Simulation summary

orthorhombic BeHgMnTe₃ [No. 44] was studied in PBEsol+SOC (remark: not the ground state), where its magnetic moment equals 0.83 μ_B/atom.

Within PBEsol, monoclinic Sr₂Sn₄Sb₃As [No. 8] (remark: without LO-TO splitting) is found to have a highest phonon wavenumber at q = 0 (without LO–TO splitting) of 162 cm-1.

monoclinic Be₄Si₃CN₈ [No. 5] (-3.6% strain along [001], no Poisson relaxation) was studied in PBEsol, where its energy relative to the unstrained structure equals 18.58 meV/atom and its longitudinal stress in uniaxial tension (+) or compression (−) equals -21.22 GPa.

Within r2SCAN+rVV10, triclinic K₂SeSO₅ [No. 1] is found to have a formation enthalpy of -1.54 eV per atom.